Calculated properties

1. Cu3Sn in Pmmn, +1.6% biaxial strain in the (001) plane, other dimensions held: DFT (PBE) N(E) within ~0.2 eV of EF 0.284 states/eV per atom, elastic strain energy 4.948 meV atom⁻¹, avg. in-plane stress (+ = tension) 3.469 GPa